Simulation summary

LAK on r2SCAN geometries predicts that 1.3×10²¹ cm⁻³ N-doped SiC (polytype 4H, P63mc, Si-site dopant fraction 2.78%) (periodic supercell, dopant charge state q = 0, k site next to 4 C, undoped r2SCAN cell parameters, site point group Cs, SOC not included) (remark: not checked against measurements; another form is close in energy, and other methods may prefer it; the valence band edge is ill-defined) has a theoretical mean energy of the lowest minority-spin impurity band in the gap (above the valence band edge) of 0.29 eV, a theoretical bottom of the lowest minority-spin impurity band in the gap (above the valence band edge) of -0.17 eV, a theoretical top of the lowest minority-spin impurity band in the gap (above the valence band edge) of 0.64 eV, a fractional occupancy of the lowest in-gap impurity band in the minority spin channel of 100 %, a share on N of the lowest minority-spin impurity band in the gap of 20 % and a contribution of the neighbors of N to the lowest minority-spin impurity band in the gap of 27 %.
TASK on r2SCAN geometries gives 1.3×10²¹ cm⁻³ Bi-doped SiC (polytype 4H, P63mc, C-site dopant fraction 2.78%) (periodic supercell, dopant charge state q = 0, h site next to 4 Si, undoped r2SCAN cell parameters, site point group 3m, SOC not included) (remark: not checked against measurements; another form is close in energy, and other methods may prefer it; the valence band edge is ill-defined) a theoretical mean energy of the lowest minority-spin impurity band in the gap (above the valence band edge) of 0.30 eV, a theoretical bottom of the lowest minority-spin impurity band in the gap (above the valence band edge) of 0.04 eV, a theoretical top of the lowest minority-spin impurity band in the gap (above the valence band edge) of 1.02 eV, a fractional occupancy of the lowest in-gap impurity band in the minority spin channel of 100 %, a share on Bi of the lowest minority-spin impurity band in the gap of 29 % and a contribution of the neighbors of Bi to the lowest minority-spin impurity band in the gap of 14 %.
r²SCAN gives 1.3×10²¹ cm⁻³ Al-doped SiC (polytype 4H, P63mc, C-site dopant fraction 2.78%) (neutral dopant in a periodic supercell, quasi-cubic site with 4 Si neighbors, undoped r2SCAN lattice parameters, 3m site symmetry, without SOC) (remark: not checked against measurements; another form is close in energy, and other methods may prefer it) a theoretical mean energy of the lowest minority-spin impurity band in the gap (above the valence band edge) of 1.03 eV, a theoretical bottom of the lowest minority-spin impurity band in the gap (above the valence band edge) of 0.86 eV, a theoretical top of the lowest minority-spin impurity band in the gap (above the valence band edge) of 1.22 eV, a fractional occupancy of the lowest in-gap impurity band in the minority spin channel of 100 %, a share on Al of the lowest minority-spin impurity band in the gap of 22 % and a contribution of the neighbors of Al to the lowest minority-spin impurity band in the gap of 34 %.
TASK on r2SCAN geometries gives In-substituted 3C-SiC (F-43m) at a doping level of 1.8×10²¹ atoms/cm³ (3.7% of C lattice positions) (periodically doped with neutral impurities, r2SCAN cell parameters from before doping, excluding SOC) (remark: not checked against measurements) a theoretical mean energy of the lowest minority-spin impurity band in the gap (above the valence band edge) of 1.51 eV, a theoretical bottom of the lowest minority-spin impurity band in the gap (above the valence band edge) of 1.06 eV, a theoretical top of the lowest minority-spin impurity band in the gap (above the valence band edge) of 2.59 eV, a fractional occupancy of the lowest in-gap impurity band in the minority spin channel of 95 %, a share on In of the lowest minority-spin impurity band in the gap of 34 % and a contribution of the neighbors of In to the lowest minority-spin impurity band in the gap of 29 %.
r²SCAN gives 4H-SiC (P63mc) with Ga on 1.56% of the C sites (7.6×10²⁰ cm⁻³) (periodic array of neutral dopants, site beside 4 Si (hexagonal), at the undoped r2SCAN lattice, site symmetry 3m, no spin-orbit coupling) (remark: not checked against measurements; another form is close in energy, and other methods may prefer it) a theoretical mean energy of the lowest minority-spin impurity band in the gap (above the valence band edge) of 0.83 eV, a theoretical bottom of the lowest minority-spin impurity band in the gap (above the valence band edge) of 0.79 eV, a theoretical top of the lowest minority-spin impurity band in the gap (above the valence band edge) of 0.85 eV, a fractional occupancy of the lowest in-gap impurity band in the minority spin channel of 100 %, a share on Ga of the lowest minority-spin impurity band in the gap of 30 % and a contribution of the neighbors of Ga to the lowest minority-spin impurity band in the gap of 25 %.